Formula, Space group, System, Functional, Remark, Result, expt.
chalcopyrite CuBSe₂, -, -, r2SCAN, -, lattice constant a 5.288 Å; lattice constant c 9.667 Å, -
Al4NAs3, C2, "neutral N-on-As antisite (site 1 of 2), 48-atom cell, from the pure elements", HSE06, doubtful: it includes the strain energy of another functional's geometry, formation energy -1.1 eV, -
xifengite (Fe₅Si₃), -, -, PBEsol, -, density of states within about 0.4 eV of the Fermi level 0.902 states/eV per atom; spin polarisation near the Fermi level -31.89 %; largest spin moment on one atom 1.695 μB, "ordered moment 1.55 μB (Mn5Si3 type, for Fe, other of two inequivalent Fe sites)"
SrYPt₂Ga₂, "C2/m, #12", "neutral Pt-site vacancy (VPt), 24-site supercell, all Δμ = 0 relative to the elemental phases", PET-OMat-S (machine-learned potential), -, formation energy 2.6 eV, -
iron digermanide (FeGe₂), "I4/mcm, #140", "(1 0 0) facet, d_slab = 5.8 Å", r2SCAN, -, net magnetic moment 0.8 μB/atom, -
In3Al5P6Sb2, Cm, "neutral In vacancy (site 1 of 3), 48-atom cell, from the pure elements", MS1, doubtful: it includes the strain energy of another functional's geometry, formation energy 3.2 eV, -
orthorhombic cadmium metastannate, -, "Ge substituting for Sn (GeSn), 1 of 8 replaced", PBEsol, -, substitution energy 0.4 eV, -
hafnium tritelluride (HfTe₃), "P2₁/m, #11", "Na substituting for Hf (NaHf), 1 of 8 replaced", rVV10, -, density of states within about 0.4 eV of the Fermi level 0.423 states/eV per atom, -
TaAs, I41md, "W substituting for As, 25% W", HSE06, -, calculated gap between filled and empty levels 0.000 eV, -
Mo₂Ir₃Co₃, "P6̄m2, #187", "W substituting for Mo (WMo) (site 1 of 2), 1 of 6 replaced", r2SCAN, -, lattice constant a 5.367 Å; lattice constant c 4.251 Å; mean distance from the doped site to its 12 nearest neighbours 2.664 Å; change in volume per atom 0.030 %, -
NbPtSi, "Pnma, #62", "Ir substituting for Pt (IrPt), 1 of 8 replaced", PBEsol, -, substitution energy -0.1 eV, -
Ir₂Si, "Pnma, #62", "Fe substituting for Si (FeSi), 1 of 8 replaced", r2SCAN, -, density of states within about 0.4 eV of the Fermi level 0.468 states/eV per atom; spin polarisation near the Fermi level 5.64 %; net spin moment of the cell 4.351 μB; largest spin moment on one atom 3.318 μB, -